First-principles data

Co2YBGe, (100)-oriented film, thickness ≈ 7 Å, indices referred to the ordered cell
functional: r2SCAN
density of states within about 0.2 eV of the Fermi level: 0.464 states/eV per atom

Ta2W, (001) film, about 10 Å thick, with Ti for the outermost Ta
functional: HSE06
calculated band gap: 0.00 eV

ordered Cd0.8Zn0.2S0.2Se0.8 (R3m)
functional: PET-MAD-S 1.6 (machine-learned potential)
energy of formation: -0.78 eV per atom

PdNiSn2 (P-3m1), (10-10) surface, 13.9 Å film
functional: r2SCAN
surface energy: 1.09 J/m²

Pd2NiAu (R-3m), (10-10) surface, 6.4 Å film
functional: HSE06
net moment: 0.43 μB per atom

V2UO6 (C2/m)
functional: PBEsol
net moment: 0.44 μB per atom

GaCo2Ge (Fm-3m), neutral antisite Ge on the Co sublattice (Ge_Co), 32-atom cell, μ_i = μ_i(pure element)
functional: r²SCAN+rVV10
remark: doubtful
defect formation energy: 3.29 eV

PbCuY (P63mc)
functional: HSE03
density of states within about 0.2 eV of the Fermi level: 0.127 states/eV per atom